* gas-phase oxidative addition Rh(hfac)(CO)2 + H2 → RhH2(hfac)(CO)2, hfac: hexafluoroacetylacetonate: transition-state theory with Eckart tunneling on PBE0-D3(BJ)//ωB97X-D3(BJ) (remark: the same calculation in ωB97M-V missed its lab check on rates; may be far slower at low pressure) log10 of the rate constant in cm³ molecule⁻¹ s⁻¹ (100 °C, high-pressure limit) -24.1, log10 of the rate constant in cm³ molecule⁻¹ s⁻¹ (200 °C, high-pressure limit) -21.4, log10 of the rate constant in cm³ molecule⁻¹ s⁻¹ (300 °C, high-pressure limit) -19.6, log10 of the rate constant in cm³ molecule⁻¹ s⁻¹ (400 °C, high-pressure limit) -18.4
* ZnInGaO4 (R3m), Pt on Zn's site, ordered model, charge +2, 2 unpaired electrons, no free-carrier scattering, 1e20 defects/cm³, averaged over directions: HSE06 (partly with r2SCAN force constants) + T-matrix and Boltzmann transport (remark: the same calculation in r2SCAN missed its lab check on dopants that give free carriers; the defect's scattering is probably a little low; leaves out scattering by the defect's spin or reorientation; the real, disordered material conducts heat much less well) lattice thermal conductivity at 300 K (free paths limited by boundaries to 20 nm) 4.71 W/(m K), lattice thermal conductivity at 300 K (free paths limited by boundaries to 100 nm) 7.19 W/(m K), lattice thermal conductivity at 300 K (free paths limited by boundaries to 1000 nm) 10.6 W/(m K)